An O atom (bonded to 4 In; 2.39 Å from the defect) at an O vacancy with one H 4.1 Å away (charge +1; as H on metal; the missing O was bonded to 4 In; the metals nearest to the vacant site are In at 2.2 Å, In at 2.3 Å, In at 2.5 Å, In at 2.7 Å and Zn at 2.9 Å) in a-In-Zn-O (cation ratio In:Zn = 5:1) was studied in r²SCAN (remark: such values missed their lab check; a learned potential made the glass), where its NQCC C_Q for ¹⁷O equals 2.43 MHz and its EFG asymmetry parameter η equals 0.41.

Within r2SCAN with semicore states, an O atom (bonded to 1 In and 3 Zn at 1.94 to 2.15 Å) in amorphous InGaZnO_x (In/Ga/Zn molar ratio 1/1/2) (defect-free, melt-quenched sample 8) (remark: such values missed their lab check; a learned potential made the glass) is found to have a NQCC C_Q for ¹⁷O of 3.09 MHz.

Within r²SCAN, an O atom (bonded to 3 Ga; 1.97 Å from the defect) at an O vacancy (charge +2; the missing O was bonded to 3 Ga; nearest metals Ga at 1.8 Å, Ga at 2.0 Å, Ga at 2.3 Å, Ga at 2.5 Å and Ga at 3.2 Å) in amorphous In-Ga oxide (In:Ga = 1:5) (remark: such values missed their lab check; a learned potential made the glass; includes a lasting rearrangement of the glass) is found to have a NQCC C_Q for ¹⁷O of -4.14 MHz and an EFG asymmetry parameter η of 0.83.

Within LAK on r2SCAN geometries, an O atom (bonded to 2 Ga and 1 Zn at 1.81 to 1.96 Å) in amorphous InGaZnO_x (In/Ga/Zn molar ratio 2/3/1) (defect-free, melt-quenched sample 7) (remark: such values missed their lab check; a learned potential made the glass) is found to have a NQCC C_Q for ¹⁷O of 3.89 MHz.

An O atom (bonded to 2 Ga and 1 Zn; 2.96 Å from the defect) at an O vacancy (charge 0; the missing O was bonded to 2 Ga and 1 Zn; nearest metals Ga at 1.5 Å, Ga at 1.5 Å, Zn at 2.1 Å, Zn at 3.0 Å and Zn at 3.4 Å) in amorphous Ga-Zn oxide (Ga:Zn = 1:5) was studied in HSE06 on r2SCAN geometries (remark: such values missed their lab check; a learned potential made the glass), where its NQCC C_Q for ¹⁷O equals 3.65 MHz.

Within LAK on r2SCAN geometries, an O atom (bonded to 2 Ga and 1 Zn at 1.83 to 1.98 Å) in a-Ga-Zn-O (cation ratio Ga:Zn = 5:1) (defect-free, melt-quenched sample 5) (remark: such values missed their lab check; a learned potential made the glass) is found to have a NQCC C_Q for ¹⁷O of 5.16 MHz.

Within r²SCAN, an O atom (bonded to 3 In; 2.72 Å from the defect) at interstitial H (charge -1; as H on metal; nearest metals In at 1.9 Å, In at 2.0 Å, In at 2.8 Å, In at 3.3 Å and In at 3.6 Å) in amorphous In₂O₃ (remark: such values missed their lab check; a learned potential made the glass; usually not the lowest form at this charge) is found to have a NQCC C_Q for ¹⁷O of 5.27 MHz and an EFG asymmetry parameter η of 0.53.

An O atom (bonded to 2 In and 1 Zn; to 3 In and 1 Zn without the defect; 2.86 Å from the defect) at an O vacancy (charge +2; the missing O was bonded to 3 In; nearest metals In at 2.0 Å, In at 2.3 Å, Zn at 3.3 Å, In at 3.3 Å and In at 3.6 Å) in a-In-Zn-O (cation ratio In:Zn = 2:1) was studied in LAK on r2SCAN geometries (remark: such values missed their lab check; a learned potential made the glass; the structure isn't a minimum in HSE06; includes a lasting rearrangement of the glass; the sign means little, as η is near 1), where its NQCC C_Q for ¹⁷O equals 3.07 MHz.

Within LAK on r2SCAN geometries, an O atom (bonded to 1 In, 1 Ga and 1 Zn; 1.89 Å from the defect) at interstitial H (charge +1; as a hydroxyl; nearest metals Zn at 2.4 Å, Zn at 2.5 Å, Zn at 2.6 Å, Ga at 2.9 Å and Zn at 3.2 Å) in amorphous InGaZnO_x (In/Ga/Zn molar ratio 2/1/3) (remark: such values missed their lab check; a learned potential made the glass; includes a lasting rearrangement of the glass) is found to have a NQCC C_Q for ¹⁷O of -3.04 MHz.

An O atom (bonded to 2 Ga and 1 Zn; 3.65 Å from the defect) at an O vacancy holding one H (charge -1; as H on metal; the missing O was bonded to 3 Ga; nearest metals Ga at 1.5 Å, Ga at 2.1 Å, Ga at 2.4 Å, Ga at 3.7 Å and Ga at 3.8 Å) in amorphous InGaZnO_x (In/Ga/Zn molar ratio 1/4/1) was studied in LAK on r2SCAN geometries (remark: such values missed their lab check; a learned potential made the glass; metals trap two of the electrons, and in HSE06 such forms are almost never as stable as charge +1), where its NQCC C_Q for ¹⁷O equals 4.22 MHz.

Within HSE06 on r2SCAN geometries, an O atom (bonded to 2 Ga and 1 Zn; 3.06 Å from the defect) at an O vacancy with one H 2.2 Å away (charge -1; as H on metal; the missing O was bonded to 1 Ga and 3 Zn; the metals nearest to the vacant site are Ga at 1.5 Å, Zn at 1.7 Å, Zn at 1.8 Å, Zn at 2.0 Å and Ga at 3.3 Å) in a-Ga-Zn-O (cation ratio Ga:Zn = 1:1) (remark: such values missed their lab check; a learned potential made the glass; metals trap two of the electrons) is found to have a NQCC C_Q for ¹⁷O of 5.36 MHz.

Within LAK on r2SCAN geometries, an O atom (bonded to 2 In and 2 Ga; 2.84 Å from the defect) at an O vacancy (charge 0; the missing O was bonded to 1 In and 2 Ga; nearest metals In at 1.5 Å, Ga at 1.8 Å, Ga at 2.5 Å, Ga at 3.0 Å and Ga at 3.6 Å) in a-In-Ga-O (cation ratio In:Ga = 1:1) (remark: such values missed their lab check; a learned potential made the glass) is found to have a NQCC C_Q for ¹⁷O of 2.55 MHz.

An O atom (bonded to 1 In and 3 Zn; 3.15 Å from the defect) at an O vacancy with one H 2.6 Å away (charge +1; as H on metal; the missing O was bonded to 1 In and 3 Zn; the metals nearest to the vacant site are Zn at 2.4 Å, Zn at 2.6 Å, Zn at 2.7 Å, In at 2.9 Å and Zn at 3.1 Å) in a-In-Zn-O (cation ratio In:Zn = 1:5) was studied in HSE06 on r2SCAN geometries (remark: such values missed their lab check; a learned potential made the glass; includes a lasting rearrangement of the glass), where its NQCC C_Q for ¹⁷O equals -2.15 MHz.

Within r2SCAN with semicore states, an O atom (bonded to 2 Ga and 1 Zn at 1.81 to 2.00 Å) in a-Ga-Zn-O (cation ratio Ga:Zn = 2:1) (defect-free, melt-quenched sample 7) (remark: such values missed their lab check; a learned potential made the glass) is found to have a NQCC C_Q for ¹⁷O of 5.70 MHz.

Within LAK on r2SCAN geometries, an O atom (bonded to 3 In at 2.06 to 2.13 Å) in amorphous InGaZnO_x (In/Ga/Zn molar ratio 3/1/1) (defect-free, melt-quenched sample 5) (remark: such values missed their lab check; a learned potential made the glass) is found to have a NQCC C_Q for ¹⁷O of 2.30 MHz.

An O atom (bonded to 1 Ga and 3 Zn at 1.84 to 2.09 Å) (the higher in coupling of 2 such) in amorphous Ga-Zn oxide (Ga:Zn = 1:2) (defect-free, quenched sample 3) was studied in r2SCAN with semicore states (remark: such values missed their lab check; a learned potential made the glass), where its NQCC C_Q for ¹⁷O equals 3.09 MHz.

Within r2SCAN with semicore states, an O atom (bonded to 2 In and 1 Zn at 1.98 to 2.11 Å) in amorphous InGaZnO_x (In/Ga/Zn molar ratio 4/1/1) (defect-free, melt-quenched sample 7) (remark: such values missed their lab check; a learned potential made the glass) is found to have a NQCC C_Q for ¹⁷O of 5.37 MHz.

An O atom (bonded to 4 Zn; 3.26 Å from the defect) at an O vacancy holding one H (charge +1; as H on metal; the missing O was bonded to 2 In and 2 Zn; nearest metals Zn at 1.9 Å, Zn at 2.2 Å, In at 2.4 Å, In at 2.4 Å and Zn at 3.1 Å) in amorphous In-Zn oxide (In:Zn = 1:3) was studied in HSE06 on r2SCAN geometries (remark: such values missed their lab check; a learned potential made the glass), where its NQCC C_Q for ¹⁷O equals -1.61 MHz.

Within HSE06 on r2SCAN geometries, an O atom (bonded to 3 Ga; 2.60 Å from the defect) at an O vacancy (charge 0; the missing O was bonded to 2 In and 2 Ga; nearest metals Ga at 1.6 Å, Ga at 1.7 Å, In at 2.6 Å, In at 2.8 Å and Ga at 3.4 Å) in a-In-Ga-O (cation ratio In:Ga = 2:1) (remark: such values missed their lab check; a learned potential made the glass; includes a lasting rearrangement of the glass) is found to have a NQCC C_Q for ¹⁷O of 5.41 MHz.

Within r2SCAN with semicore states, an O atom (bonded to 1 In, 1 Ga and 2 Zn at 1.88 to 2.32 Å) (the lower in coupling of 2 such) in amorphous InGaZnO_x (In/Ga/Zn molar ratio 1/2/1) (defect-free, melt-quenched sample 5) (remark: such values missed their lab check; a learned potential made the glass) is found to have a NQCC C_Q for ¹⁷O of -2.75 MHz.

An O atom (bonded to 2 In and 1 Ga; 2.69 Å from the defect) at interstitial H (charge +1; as a hydroxyl; nearest metals Ga at 2.5 Å, In at 2.6 Å, Ga at 2.6 Å, In at 2.7 Å and In at 2.8 Å) in amorphous InGaZnO_x (In/Ga/Zn molar ratio 3/2/1) was studied in LAK on r2SCAN geometries (remark: such values missed their lab check; a learned potential made the glass), where its NQCC C_Q for ¹⁷O equals 4.41 MHz.

An O atom (bonded to 4 Zn; 1.80 Å from the defect) at interstitial H (charge -1; as a hydroxyl; nearest metals Zn at 2.2 Å, Zn at 2.2 Å, Zn at 2.6 Å, In at 2.7 Å and In at 2.9 Å) in a-In-Zn-O (cation ratio In:Zn = 1:2) was studied in r²SCAN (remark: such values missed their lab check; a learned potential made the glass; it may ionize in a larger cell; metals trap two of the electrons, and in HSE06 such forms are almost never as stable as charge +1; the sign means little, as η is near 1), where its NQCC C_Q for ¹⁷O equals -3.01 MHz and its EFG asymmetry parameter η equals 0.99.

An O atom (bonded to 2 In and 2 Zn; 3.47 Å from the defect) at an O vacancy holding two H (charge 0; as one H on metal and a hydroxyl; the missing O was bonded to 2 In and 1 Ga; nearest metals Ga at 1.9 Å, In at 2.3 Å, In at 2.5 Å, Zn at 3.2 Å and Zn at 3.8 Å) in amorphous InGaZnO_x (In/Ga/Zn molar ratio 5/1/6) was studied in r²SCAN (remark: such values missed their lab check; a learned potential made the glass; it may ionize in a larger cell), where its NQCC C_Q for ¹⁷O equals 1.49 MHz and its EFG asymmetry parameter η equals 0.84.

Within HSE06 on r2SCAN geometries, an O atom (bonded to 3 In and 1 Ga; 3.91 Å from the defect) at an O vacancy (charge +2; the missing O was bonded to 3 In and 1 Ga; nearest metals Ga at 2.3 Å, In at 2.3 Å, In at 2.4 Å, In at 2.7 Å and Ga at 2.9 Å) in a-In-Ga-O (cation ratio In:Ga = 1:2) (remark: such values missed their lab check; a learned potential made the glass) is found to have a NQCC C_Q for ¹⁷O of -3.30 MHz.

Within HSE06 on r2SCAN geometries, an O atom (bonded to 1 In, 1 Ga and 1 Zn; to 2 In, 1 Ga and 1 Zn without the defect; 2.81 Å from the defect) at an O vacancy (charge +2; the missing O was bonded to 3 In; nearest metals In at 2.1 Å, In at 2.2 Å, In at 2.4 Å, Ga at 3.2 Å and In at 3.3 Å) in amorphous InGaZnO₄ (remark: such values missed their lab check; a learned potential made the glass; the sign means little, as η is near 1) is found to have a NQCC C_Q for ¹⁷O of -3.85 MHz.

An O atom (bonded to 2 In and 1 Ga; 3.12 Å from the defect) at an O vacancy with one H 4.4 Å away (charge -1; as H on metal; the missing O was bonded to 3 In; the metals nearest to the vacant site are In at 1.5 Å, In at 2.2 Å, Ga at 2.5 Å, In at 2.7 Å and In at 3.5 Å) in amorphous InGaZnO_x (In/Ga/Zn molar ratio 3/1/2) was studied in LAK on r2SCAN geometries (remark: such values missed their lab check; a learned potential made the glass; it may ionize in a larger cell; metals trap two of the electrons, and in HSE06 such forms are almost never as stable as charge +1; includes a lasting rearrangement of the glass), where its NQCC C_Q for ¹⁷O equals 5.46 MHz.

Within HSE06 on r2SCAN geometries, an O atom (bonded to 3 In and 1 Zn; 2.99 Å from the defect) at an O vacancy (charge +2; the missing O was bonded to 2 In and 2 Zn; nearest metals In at 2.1 Å, Zn at 2.4 Å, In at 2.5 Å, Zn at 2.7 Å and Zn at 2.9 Å) in amorphous In-Ga-Zn oxide (In:Ga:Zn = 5:1:3) (remark: such values missed their lab check; a learned potential made the glass; includes a lasting rearrangement of the glass) is found to have a NQCC C_Q for ¹⁷O of -1.96 MHz.

Within LAK on r2SCAN geometries, an O atom (bonded to 3 In at 2.09 to 2.11 Å) in amorphous InGaZnO_x (In/Ga/Zn molar ratio 10/1/1) (defect-free, melt-quenched sample 5) (remark: such values missed their lab check; a learned potential made the glass) is found to have a NQCC C_Q for ¹⁷O of 4.73 MHz.

Within HSE06 on r2SCAN geometries, an O atom (bonded to 3 In and 1 Zn; 3.01 Å from the defect) at an O vacancy with one H 3.4 Å away (charge -1; as H on metal; the missing O was bonded to 1 In, 1 Ga and 2 Zn; the metals nearest to the vacant site are In at 1.4 Å, In at 2.1 Å, In at 2.1 Å, Zn at 3.0 Å and Ga at 3.4 Å) in amorphous InGaZnO_x (In/Ga/Zn molar ratio 4/2/3) (remark: such values missed their lab check; a learned potential made the glass; metals trap two of the electrons, and in HSE06 such forms are almost never as stable as charge +1) is found to have a NQCC C_Q for ¹⁷O of 2.09 MHz.

Within LAK on r2SCAN geometries, an O atom (bonded to 3 Ga; 2.80 Å from the defect) at interstitial H (charge +1; as a hydroxyl; nearest metals Ga at 2.5 Å, Ga at 2.5 Å, Ga at 2.8 Å, Ga at 2.9 Å and Ga at 3.2 Å) in amorphous Ga2O3 (remark: such values missed their lab check; a learned potential made the glass; includes a lasting rearrangement of the glass) is found to have a NQCC C_Q for ¹⁷O of -3.74 MHz.

Within LAK on r2SCAN geometries, an O atom (bonded to 1 In, 1 Ga and 2 Zn at 1.83 to 2.36 Å) in amorphous InGaZnO_x (In/Ga/Zn molar ratio 1/3/6) (defect-free, melt-quenched sample 7) (remark: such values missed their lab check; a learned potential made the glass) is found to have a NQCC C_Q for ¹⁷O of -3.36 MHz.

Within r²SCAN, an O atom (bonded to 1 In and 3 Zn; 3.63 Å from the defect) at interstitial H (charge +1; as a hydroxyl; nearest metals Zn at 2.5 Å, In at 2.6 Å, In at 2.7 Å, Zn at 2.9 Å and In at 3.1 Å) in amorphous InGaZnO_x (In/Ga/Zn molar ratio 2/1/2) (remark: such values missed their lab check; a learned potential made the glass) is found to have a NQCC C_Q for ¹⁷O of -3.58 MHz and an EFG asymmetry parameter η of 0.55.